Computed values

At the PBE0-D3(BJ)//ωB97X-D3(BJ) level, the gas-phase dissociative ionization e⁻ + SnH2(OMe)2 → SnH2(OMe) + OCH3⁺ (rearranged) + 2 e⁻ (remark: not checked against measurements) shows a thermochemical threshold energy at 0 K of 10.49 eV. At the PBEsol ΔSCF on r2SCAN+rVV10 geometries level, a Ga atom (bonded to 3 C, and to O of the surface) of intact adsorbed GaMe3 on non-crystalline Al$_{2}$O$_{3}$ carrying 7.2 OH per nm² of surface (θ = 0.90 nm⁻²) (remark: its lab check passed, but had no case like this; one small patch, and a learned potential made the glass; the surface is metastable, as it has a lower form; its calibration, in a metal, may not carry over; a bond of the surface opens) shows a core-level Ga 2p3/2 binding energy (from the vacuum level of the adsorbate-free surface, calibrated to one measured line) of 1120.83 eV. According to r2SCAN ΔSCF, a Ti atom (bonded to 5 N at 2.00 to 2.13 Å and 1 F at 2.17 Å; bonded to the added F; 4.1 Å into the electrode from the electrode's outer plane) at interstitial F (2.3 Å into the electrode from the electrode's outer plane) in a stack of TiN(001)–amorphous HfO$_{2}$–TiN(001) junction with O added at an areal density of 5.2 nm⁻² (remark: atoms' shifts narrowly missed their lab check; one small model of the interface; the stack has a lower, rebuilt form; includes a wider rearrangement of the stack; atoms move off their sites; a lower structure may be missing) has a core-level Ti 2p3/2 binding energy (from the Fermi level, calibrated to one measured line) of 454.96 eV and a core-level Ti 2p binding-energy shift (relative to the mean line inside the electrode without the defect) of -0.10 eV. According to r²SCAN, the recoil ejection of C from the surface of uncovered TiC(100) substrate (0.75 nm² slab at 0 K, outermost C launched along the outward normal, 5 bonds to substrate Ti) has a mean length of its C-Ti bonds to the surface (before the kick) of 2.17 Å, a Bader charge of the kicked C (before the kick) of -1.69 e and a mean Bader charge of the Ti bonded to it (before the kick) of 1.72 e. According to r²SCAN, Mg at the symmetric Σ5 (310)[001] tilt GB in Mo (bcc) (solute concentration per unit boundary area: 1.27 nm⁻²) (remark: this method missed its lab check) has a segregation energy from its most stable site in bulk Mo (negative if bound) (most stable site) of -0.23 eV. According to LAK with a full core hole on r2SCAN geometries, an O atom (neighbours Ga at 1.82 Å (which has 4 O), Zn at 2.04 Å (3 O), In at 2.10 Å (5 O); 2.38 Å from the defect) at an O vacancy (charge +2; the missing O was bonded to 2 In, 1 Ga and 1 Zn; nearest metals Zn at 1.8 Å, Ga at 2.5 Å, In at 2.6 Å, In at 2.7 Å and Zn at 3.5 Å) in amorphous indium gallium zinc oxide with an atomic ratio of In:Ga:Zn = 4:2:3 (spectrum broadened by 1 eV, photon energies calibrated using the experimental ZnO peak) (remark: such values missed their lab check; a learned potential made the glass; the structure isn't a minimum in HSE06) has an onset of the O K-edge absorption (where the cross-section reaches 0.25 Mb) of 531.70 eV, a centroid of the O K-edge absorption (over 528 to 548 eV) of 538.27 eV, a peak energy of the O K-edge absorption (1st of 4 peaks) of 533.1 eV, a peak energy of the O K-edge absorption (2nd of 4 peaks) of 535.3 eV, a peak energy of the O K-edge absorption (3rd of 4 peaks) of 537.3 eV and a peak energy of the O K-edge absorption (4th of 4 peaks) of 540.8 eV. According to ωB97M-V/SMD//B3LYP-D4, the aqueous cleavage of the Si-O bond of Si(OH)3-OH by H2O2 (keeping its O-O bond) (with 3 extra explicit water molecules and 1 M etchant, via an associative route) (remark: this method missed its lab check) has an electronic energy of the reactant complex relative to the separated reactants of -45.4 kJ/mol, an electronic energy of the first transition state relative to the separated reactants (Si-O forms and H transfer) of 11.3 kJ/mol, an electronic energy of the first intermediate relative to the separated reactants (adduct) of 11.5 kJ/mol, an electronic energy of the second transition state relative to the separated reactants (H transfer) of 10.7 kJ/mol, an electronic energy of the second intermediate relative to the separated reactants (adduct) of -4.2 kJ/mol and an electronic energy of the third intermediate relative to the separated reactants (adduct) of -3.9 kJ/mol. According to r²SCAN, interstitial boron diffusion in HZO (Pc) (an ordered alloy, path: the lowest for long-range travel along one line, charge +3) (remark: a rival form or path lies close; not checked against measurements) has a migration volume (positive if pressure raises the barrier) of -1.3 Å³, a slope of the migration barrier with tensile biaxial strain in the (001) plane of -15 meV/% and a slope of the migration barrier with tensile strain under uniaxial stress along [100] of 0 meV/%. At the HSE06 level, free-standing 2H-MoTe$_{2}$ monolayer with an adsorbed Al atom (remark: such values missed their lab check) shows a transition level above valence band (+1/0) of 0.92 eV, a transition level below conduction band (+1/0) of 0.65 eV and a transition level relative to the vacuum level (+1/0) of -4.29 eV. At the HSE06 level, In on Zr's site in monoclinic ZrO2 (P21/c) (net spin 1 μB at charge 0 and 0 μB at charge -1) (remark: the same atoms are lower as another defect; such barriers missed their lab check, and real ones can be far lower) shows a classical capture barrier from the configuration-coordinate curves (electron capture at charge 0) of 1.25 eV. At the r2SCAN+rVV10 level, pseudomorphic Re/Rh(111) (3 atomic layers thick) (remark: the slab's magnetism may be an artefact) shows a work function of 5.39 eV, a shortest distance from the first layer to substrate Rh of 2.63 Å, a Bader charge per atom of the first layer of 0.20 e, a magnitude of the top layer's Hirshfeld spin moment per atom of 0.00 μB and a top layer's d-band centre relative to the Fermi level of -0.73 eV. According to HSE06-D3//r2SCAN+rVV10, Si3H8 adsorbed on α-cristobalite SiO2(101) with 4.9 single silanols per nm² (coverage 0.61 per nm², intact) (remark: the same calculation in r2SCAN+rVV10 missed its lab check) has an adsorption energy (negative if bound) of -0.61 eV. At the r2SCAN with semicore states level, a Zn atom (bonded to 4 O at 1.89 to 1.99 Å) in amorphous oxide of Ga and Zn in the atomic ratio 2:1 (pristine, quenched model 1) (remark: such values missed their lab check; a learned potential made the glass) shows a quadrupole coupling C_Q of ⁶⁷Zn of 26.5 MHz. According to RPBE ΔSCF on r2SCAN+rVV10 geometries, an N atom (bonded to 2 C and Ta; N-C 1.45 Å, N-Ta 2.08 Å) of intact adsorbed Ta(NMe2)5 on bare Ir(111) (coverage 0.98 per nm²) (remark: not checked against measurements; partly dissociated, with a bond stretched by over 18%; the hole is probably overscreened in this small cell; a charge-transfer final state, so the main line may lie higher) has a core-level N 1s binding-energy shift (relative to N bonded to 2 C and Ta in gaseous Ta(NMe2)5, 1.45, 1.45 and 2.04 Å from its heavy neighbours, after adding the adsorbate-free surface's work function) of 0.27 eV. According to r²SCAN, interstitial boron (B$_{i}$) in rhodium (Fm$\bar{3}$m) (ground-state configuration, B adjacent to 6 Rh) has a shortest B-Rh distance of 2.03 Å and a distance of B from the nearest ideal Rh site of 1.90 Å. According to RPBE//r2SCAN+rVV10, tetrakis(ethylmethylamido)hafnium adsorbed on pristine (100) surface of TiN (1.16 nm² supercell) (remark: not checked against measurements; crowded by its periodic images) has a molecular adsorption energy (negative if bound) of 1.39 eV. According to r²SCAN, interstitial boron diffusion in β-gallium oxide (path: the lowest for long-range travel along one line, charge +3) (remark: not checked against measurements) has a migration barrier of 1.21 eV. At the r2SCAN with HSE06 band edges level, interstitial tungsten (W$_{i}$) in cassiterite (tin dioxide) (remark: a lower state may be missing; spin-orbit coupling matters here, and is left out; less sure for a partly filled d or f shell; an unsure finite-size correction; the host's gap may be too narrow) shows a transition level above valence band (+4/+3) of 2.06 eV and a transition level below conduction band (+4/+3) of 0.79 eV. At the PBEsol (partly with r2SCAN force constants) + T-matrix and Boltzmann transport level, substitutional cadmium on the zinc site (Cd$_{Zn}$) in zinc telluride (F$\bar{4}$3m) (uncharged) (remark: the same calculation in r2SCAN missed its lab check; a lower structure may have been missed; this charge state may not be the stable one) shows a threshold defect concentration (lowering the lattice thermal conductivity at 300 K by 10%) of 2.8e+19 cm⁻³ and a threshold defect concentration (lowering the lattice thermal conductivity at 300 K by 50%) of 4.9e+20 cm⁻³. At the r2SCAN+rVV10 level, zincblende ZnO with 8.33% Sr cation substitution (zero external stress, random alloy modelled by one Zn$_{44}$Sr$_{4}$O$_{48}$ SQS) shows a volume per cation site of 24.43 Å³. According to ωB97M-V/SMD//B3LYP-D4 with no outer waters, [PtCl₄(OH)₂]2- in aqueous media (six-coordinate octahedral, total spin 0) has a HOMO energy of -9.504 eV, a LUMO energy (may be a diffuse state) of -0.540 eV, a continuum solvation energy of -746.1 kJ/mol and a dipole moment (about the center of mass) of 1.76 D. At the PBEsol level, interstitial B in C (Fd-3m) (charge +1) (remark: from a small supercell, whose images affect the defect strongly) shows an on-site force constant of B (softest direction) of 8.6 eV/Å², an on-site force constant of B (intermediate direction) of 50.7 eV/Å² and an on-site force constant of B (stiffest direction) of 73.0 eV/Å². At the ωB97M-V/SMD//B3LYP-D4 level, the wet chemical oxidation of the Si-Ge bond in SiGe (cluster model SiH$_{2}$(GeH$_{3}$)-GeH$_{3}$) by HO$_{2}$⁻ in water (3 more waters included explicitly, 1 mol dm⁻³ etchant, oxidation proceeds stepwise) (remark: this method missed its lab check) shows a Gibbs energy of the reactant complex relative to the separated reactants (25 °C) of 20.2 kJ/mol, a Gibbs energy of the first transition state relative to the separated reactants (Si-O forms, 25 °C) of 28.6 kJ/mol, a Gibbs energy of the intermediate relative to the separated reactants (adduct, 25 °C) of 15.9 kJ/mol, a Gibbs energy of the second transition state relative to the separated reactants (Ge-O forms, Si-Ge breaks and O-O breaks, 25 °C) of 57.0 kJ/mol and a Gibbs energy of the product complex relative to the separated reactants (25 °C) of -415.1 kJ/mol. At the rev-vdW-DF2 level, Cr23C6-type Ni$_{23}$B$_{6}$ (remark: only collinear orders in a small cell were searched) shows a net magnetic moment per formula unit of 1.68 μB and a largest atomic moment of 0.35 μB.